Computed values

| formula | symmetry | theory | enthalpy of mixing ΔH_mix from the P3m1 end members WMoSeTe3 and WMoSeS3 [meV/atom] |
|---|---|---|---|
| WMoSeTe2S | P3m1 | r2SCAN+rVV10 | 39.65 |